When a C atom (in CH3; bonded to 3 H, and to Si of the surface) of reacted AlMe2Cl (split into CH3AlCl2 (with Cl from the slab, on Cl) and CH3 (on Si)) on α-cristobalite SiO2(101) with 4.9 Cl per nm² (coverage 0.61 per nm²) is calculated with r2SCAN ΔSCF on r2SCAN+rVV10 geometries (remark: its lab check passed, but had no case like this; other products may be lower), the C 1s binding energy (referenced to the vacuum level of the adsorbate-free surface, calibrated to one measured line) is 289.69 eV. When the O-P pair (O_Se–P_Se) in 2H-WSe2 (P6_3/mmc, #194) (2H polytype, at the measured lattice, charge -1, C3v symmetry, local vibrational mode: the 2nd highest of 5, 2-fold degenerate) is calculated with HSE, the harmonic frequency ω is 488 1/cm. We ran PBEsol on r2SCAN geometries on vacancy-mediated Mo diffusion in V2AlC (P6_3/mmc, #194) (on Al's site, paired with a vacancy of Al) (remark: not checked against measurements; activation energies built on it missed their lab check) and found that its migration energy in the (001) plane is 1.21 eV and its maximum saddle-point energy of the dopant-moving jumps, with the lowest dopant–vacancy pair as zero is 1.21 eV. We ran rev-vdW-DF2 on H2O adsorbed on CH2CHCH2-precovered Rh(111) with 3.0 CH2CHCH2 per nm² (1.01 nm² cell) (remark: this method missed its lab check on clean surfaces; it binds differently on the clean surface) and found that its adsorption energy difference from the bare surface (positive if weaker) is 0.16 eV. We ran optB86b-vdW on r2SCAN geometries on a Hf dopant on a Co site (Hf_Co) in CoSi2 (Fm-3m, #225) (rich limits set by the pure elements or spontaneous vacancies, ignoring other compounds) (remark: not checked against measurements) and found that its Hf impurity formation energy in the Co-rich limit, referenced to bulk Hf is 3.01 eV and its Hf impurity formation energy in the Si-rich limit, referenced to bulk Hf is 1.66 eV. We ran PBEsol ΔSCF on r2SCAN geometries on the Al-O pair (Al_B–O_N) in h-BN (at the measured lattice, charge -1, atom: Al with 2 N at 1.82 Å, 1 O at 1.91 Å and 1 B at 2.16 Å, part of the defect) (remark: such values missed their lab check, which had only other elements) and found that its Al 2p core-level shift with respect to Al_B in the 0 charge state is -1.32 eV. We ran r²SCAN on cleavage along the (001) plane of Ti2N (P4_2/mnm, #136) (anti-rutile-type structure, cut between atomic planes 1.51 Å apart, with Ti and N outermost on both sides) (remark: r2SCAN probably overstates the clean faces' magnetism) and found that its traction at a rigid opening displacement of 1.4 Å is 22.9 GPa, its traction at a rigid opening displacement of 1.9 Å is 8.39 GPa, its traction at a rigid opening displacement of 2.6 Å is 3.10 GPa and its traction at a rigid opening displacement of 3.6 Å is 0.96 GPa. We ran PBEsol on HSE06 geometries on a Si vacancy with added 3 H (charge -1; 3.4 Å into the 4H-SiC from the interface at the Si face (0001) of 4H-SiC; nearest its centre are H at 1.0 Å, H at 1.0 Å and H at 1.0 Å) in a stack of SiO2 on the polar faces of 4H-SiC (remark: atoms' shifts narrowly missed their lab check; one small model of the interface) and found that its defect-induced ΔEB(Si 2p) (initial state, averaged over 2 atoms 3.2 Å from the defect center) is -0.91 eV, its mean initial-state C 1s core-level shift (CLS) in binding energy due to the defect for 3 atoms at 3.7 Å from its centre (lower in value of 2 inequivalent sets there) is -0.47 eV and its defect-induced C 1s XPS binding energy shift in the initial-state approximation for the one atom of the higher-valued of 2 types located 3.7 Å from the center of the defect is -0.41 eV. We ran DD-r2SCAN on the Cd-Ge pair (Cd_Ga–Ge_Ga) in alpha-GaN (in its lowest form at each charge) (remark: not checked against measurements) and found that its lowest principal value of the force dipole tensor at defect charge q = +1, Fermi level at the top of the valence band (positive when it dilates the crystal) is 7.5 eV, its intermediate principal value of the elastic dipole tensor (positive = expansive) for charge state +1, Fermi level at the VBM is 9.4 eV and its largest principal value of the elastic dipole tensor in charge state +1 with the Fermi level at the VBM (positive for lattice expansion) is 13.2 eV. We ran PBEsol ΔSCF on r2SCAN+rVV10 geometries on a surface Cu atom (bonded to 2 O; 1.1 Å below the adsorbate-free surface's top heavy atom; one of 2 alike) beside reacted AlMe3 (split into CH3Al (on O), CH3 (on O) and CH3CuO (with CuO from the slab, with no bond to the surface)) on clean (111) surface of Cu2O (coverage 0.81 per nm²) (remark: its lab check passed, but had no case like this; another termination may be more stable; the surface is metastable, as it has a lower form; includes a rearrangement of the slab; other products may be lower; less sure for a transition metal in a compound) and found that its Cu 2p3/2 CLS relative to the substrate component is 0.14 eV. When an ordered monolayer of the phosphonic acid C11H26NO3P (R-PO(OH)2 → RPO3H* + H*, R = 11-aminoundecyl, H* on a surface anion) on Al2O3(0001) (α phase, clean surface) (5.11 molecules per nm², 1 per cell) is calculated with r2SCAN+rVV10 on rev-vdW-DF2 geometries (remark: this kind of calculation missed its lab check; such changes were mostly too negative; protons moved, so the layer isn't quite the equation's product; includes a rearrangement of the surface), the work function shift ΔΦ on coating (vacuum-level step, excluding band bending) is -0.21 eV. We ran RPBE on Ti diffusion along the (21-31) twin boundary in hcp Ru (remark: the same calculation in r2SCAN missed its lab check) and found that its diffusion barrier of the Ti_RuV_Ru pair along [-12-1-3] is 1.97 eV and its migration barrier of the pair of substitutional Ti and a vacancy on Ru sites (in the plane, perpendicular to [-12-1-3]) is 1.98 eV. When the reaction InCH3(g) → InCH3* (adsorption of a growth species) on clean AlAs(110) (1.36 nm² cell) is calculated with rev-vdW-DF2//r2SCAN+rVV10 (remark: not checked against measurements), the ΔE_ads, negative for binding is -1.70 eV. When an In atom (bonded to 6 O at 2.15 to 2.28 Å) in amorphous In-Zn oxide (In:Zn = 5:1) (defect-free, quenched sample 4) is calculated with HSE06 on r2SCAN geometries (remark: such values missed their lab check, which had only other elements; a learned potential made the glass), the ¹¹⁵In C_Q is -75 MHz. We ran r2SCAN+rVV10 on a loss peak (mostly the S-H stretch of hydrogen-bonded SH2 bonded to Zn; the higher in wavenumber of 2 such) in the infrared difference spectrum (after less before, reacting groups only, field normal to the surface, 20 cm-1 line width) of the step S-H* + MoO2Cl2 → S-MoO2Cl* + HCl on (110) face of zinc-blende ZnS covered with one H2S per outermost zinc atom, with one in three molecules dissociated into SH and H (1.2 nm² cell) (remark: not checked against measurements; the product may have lower forms) and found that its decrease in IR intensity per cell (single-line equivalent, matched by peak height) is 35 km/mol. When an N atom (in H3N2; bonded to H and N, and to Zn of the surface) of the adsorbed product of the step N2H4 → NHNH2* + H* (N2H4 dissociates at a bond to H) on unfunctionalized (10-10) face of ZnO in the wurtzite structure (coverage 0.75 per nm²) is calculated with r2SCAN on r2SCAN+rVV10 geometries (remark: the product may have lower forms), the ground-state Bader charge of N is -0.87 e, the Q_Bader of N (final state, incl. core-hole charge) is -0.81 e and the gain in QTAIM electron population of the adsorbate due to the core hole (exaggerates the charge transfer) is 0.33.